When trigonal Ga$_2$NAs (P3m1) is calculated with PBEsol, the volume per atom is 16.6 Å³/atom.

When Ga2TlNaTe4 (I422, No. 97) is calculated with vdW-DF-cx, the volume per atom is 29.2 Å³/atom.